Relaxed structures from a DFT study of cleavage through a sheet of interstitial He in the (100) plane of Mo (Im-3m); 2.52 He per nm² or 1 per 4 primitive cells of the plane, neutral cell, cut between atomic planes 1.58 Å apart

They can include metastable forms, forms that only their symmetry keeps from distorting, and reference structures, such as a clean host or a free molecule. Many lattices were held, and may come from another functional. Learned potentials proposed many of the starting structures, and made any amorphous part.

A slab (1 He and 40 Mo atoms), relaxed in r2SCAN with the first 8 atoms held:
41
Lattice="6.3028 0 0 0 6.3028 0 0 0 26.7" pbc="T T F"
Mo 1.576 1.576 12.553
Mo 4.727 1.576 12.553
Mo 1.576 4.727 12.553
Mo 4.727 4.727 12.553
Mo 0 0 14.128
Mo 3.151 0 14.128
Mo 0 3.151 14.128
Mo 3.151 3.151 14.128
Mo 1.403 1.403 6.364
Mo 4.9 1.75 6.364
Mo 4.556 4.554 6.364
Mo 1.749 4.901 6.364
Mo 3.162 0.011 7.794
Mo 3.142 3.142 7.795
Mo 0.01 3.162 7.795
Mo 6.294 6.293 7.794
Mo 1.573 1.573 9.409
Mo 4.73 1.578 9.409
Mo 1.579 4.73 9.409
Mo 4.724 4.724 9.409
Mo 0 0 10.961
Mo 3.152 0 10.961
Mo 0 3.151 10.962
Mo 3.152 3.152 10.962
Mo 1.575 1.575 15.72
Mo 4.727 1.576 15.72
Mo 1.576 4.727 15.72
Mo 4.727 4.727 15.72
Mo 3.154 0.003 17.272
Mo 3.148 3.148 17.273
Mo 0.003 3.154 17.273
Mo 6.3 6.3 17.273
Mo 1.566 1.565 18.888
Mo 4.737 1.586 18.887
Mo 1.586 4.737 18.888
Mo 4.717 4.717 18.887
Mo 3.324 0.173 20.318
Mo 2.979 2.977 20.318
Mo 0.173 3.324 20.318
Mo 6.13 6.13 20.317
He 3.395 3.179 25.664

A periodic cell of the crystal with a sheet of the guest (1 He and 40 Mo atoms), relaxed in r2SCAN with its height free:
41
Lattice="6.3028 0 0 0 6.3028 0 0 0 15.8565" pbc="T T T"
Mo 1.546 1.583 0.817
Mo 4.726 1.585 0.821
Mo 1.571 4.736 0.824
Mo 4.811 4.737 0.964
Mo 3.125 0.012 2.4
Mo 6.287 0.014 2.416
Mo 3.125 3.157 2.399
Mo 6.287 3.154 2.416
Mo 1.576 1.585 3.977
Mo 4.726 1.585 3.987
Mo 1.58 4.736 3.987
Mo 4.727 4.736 4.007
Mo 3.139 0.009 5.562
Mo 6.293 0.01 5.564
Mo 3.139 3.16 5.562
Mo 6.293 3.159 5.564
Mo 1.568 1.584 7.14
Mo 4.719 1.585 7.14
Mo 1.579 4.736 7.14
Mo 4.729 4.736 7.14
Mo 3.139 0.009 8.717
Mo 6.293 0.01 8.716
Mo 3.139 3.16 8.718
Mo 6.293 3.159 8.716
Mo 1.576 1.585 10.303
Mo 4.726 1.585 10.292
Mo 1.58 4.736 10.292
Mo 4.727 4.736 10.273
Mo 3.125 0.012 11.88
Mo 6.287 0.014 11.864
Mo 3.125 3.157 11.881
Mo 6.287 3.154 11.864
Mo 4.811 4.737 13.316
Mo 1.546 1.583 13.463
Mo 4.726 1.585 13.459
Mo 1.571 4.736 13.455
Mo 6.252 0.013 15.068
Mo 3.032 0.115 15.068
Mo 3.029 3.048 15.068
Mo 6.252 3.154 15.068
He 3.899 4.726 15.068

A periodic cell of the crystal with a sheet of the guest (HeMo40), relaxed in r2SCAN with its height free:
{"group": "P-4m2", "cell": {"a": 6.303, "c": 15.872}, "sites": [["He", "1d", 0, 0, 0.5], ["Mo", "4j", 0, 0.2498, 0.7532], ["Mo", "4j", 0, 0.25, 0.9515], ["Mo", "4j", 0, 0.2501, 0.1502], ["Mo", "4j", 0, 0.252, 0.3489], ["Mo", "4j", 0, 0.2685, 0.5577], ["Mo", "4k", 0.2501, 0.5, 0.2477], ["Mo", "4k", 0.2502, 0.5, 0.0489], ["Mo", "4k", 0.2504, 0.5, 0.85], ["Mo", "4k", 0.2511, 0.5, 0.4485], ["Mo", "4k", 0.2527, 0.5, 0.6519]]}
